{"compound": "Sn₃Al₂Mn₂Si₂", "space_group": "#71", "system": "double counting: fixed, bands: pbesol, kelvin: 600", "method": "PBEsol+DMFT at 600 K with a fixed double counting, paramagnetic", "band gap of the paramagnetic state from DMFT [eV]": 0.0, "m*/m_band (DMFT)": 1.15, "electronic specific heat coefficient γ per formula unit from dynamical mean-field theory [mJ/(mol K²)]": 10.3, "DMFT persistent local moment [Bohr magnetons]": 0.17, "largest DMFT instantaneous local moment m_inst along the spin quantisation axis [Bohr magnetons]": 1.79}
{"compound": "VCrAl", "space_group": "P3m1", "method": "r²SCAN", "maximum local magnetic moment [Bohr magnetons]": 2.92, "saturation magnetisation μ_0M_s [T]": 0.00, "absolute spin polarisation at the Fermi level [%]": 0.00}